DFT (PBEsol) gives CoZnB (P4/nmm, No. 129) a resistivity times mean free path, ρλ (in the basal plane) of 16.34 10⁻¹⁶ Ω m², a resistivity times mean free path, ρλ (along c) of 21.85 10⁻¹⁶ Ω m², a Poisson's ratio (Hill average) of 0.291, a longitudinal speed of sound in a polycrystal of 6.468 km/s, a transverse speed of sound in a polycrystal of 3.511 km/s and an elastic Debye temperature of 540.4 K. DFT (PBEsol) gives Zn<sub>2</sub>RuHf<sub>3</sub> (P4/mmm, No. 123) a resistivity times mean free path, ρλ (in the basal plane) of 40.45 10⁻¹⁶ Ω m², a resistivity times mean free path, ρλ (along c) of 30.31 10⁻¹⁶ Ω m², a Poisson's ratio (Hill average) of 0.310, a longitudinal speed of sound in a polycrystal of 4.350 km/s, a transverse speed of sound in a polycrystal of 2.283 km/s and an elastic Debye temperature of 295.5 K. DFT (PBEsol) predicts that platinum (Fm-3m, No. 225) (biaxially strained by +0.75% in the (111) plane) has a resistivity times mean free path, ρλ (in the basal plane) of 3.616 10⁻¹⁶ Ω m², a resistivity times mean free path, ρλ (along c) of 3.277 10⁻¹⁶ Ω m², an energy relative to the unstrained cell of 1.681 meV/atom and a mean in-plane stress, positive in tension of 2.457 GPa. TM predicts that AlTi<sub>2</sub>C (R-3m, No. 166) has a resistivity times mean free path, ρλ (in the basal plane) of 12.97 10⁻¹⁶ Ω m², a resistivity times mean free path, ρλ (along c) of 63.58 10⁻¹⁶ Ω m² and an energy relative to the P63/mmc structure of 46.46 meV/atom.